Calculated properties

Compound & Space group & Case & Functional & Remark & Result \\
\hline
HfPt2S2Se4 & P3m1 & - & r2SCAN+rVV10 & doubtful: it includes the strain energy of another functional's geometry & formation energy from the elements -0.87 eV atom⁻¹ \\
Y2ZnIn & P4/mmm & +2.4% uniaxial deformation along [001], cell otherwise fixed & HISS & - & DOS near EF (about ±0.2 eV) 0.518 states/eV per atom; avg. Fermi velocity vF 4.994 10⁵ m/s; energy relative to the unstrained structure 4.458 meV atom⁻¹; uniaxial stress (tension positive) 2.270 GPa \\
HfTi2SnC4 & P3m1 & - & BEEF-vdW & - & average volume per atom 14.6 Å³ per atom \\
Li2BaP2 & I4/mmm & - & SCAN+rVV10 & - & computed direct band gap 0.590 eV \\
NbCo4Al & F-43m & -1.5% uniaxial deformation along [001] & HSE06 & without LO-TO splitting & highest-frequency Γ mode without LO–TO splitting 403 cm⁻¹ \\
lanthanum(III) oxide & R-3c & - & PET-OMat-S (machine-learned potential) & - & isotropic average of the lattice thermal conductivity tensor at 300 K 5.199 W/m-K; lattice thermal conductivity perpendicular to the c axis at 300 K 5.482 W/m-K; lattice thermal conductivity κL along c at 300 K 4.633 W/m-K; average lattice thermal conductivity of the isotopically pure crystal at 300 K 5.199 W/m-K \\
Ca2Pd4SiGeAs2 & Amm2 & - & OFR2 & - & formation energy from the elements -0.78 eV atom⁻¹ \\
Ti4Si3GeS4 & I-42m & - & AM05 & doubtful: it includes the strain energy of another functional's geometry & formation energy from the elements -1.08 eV atom⁻¹ \\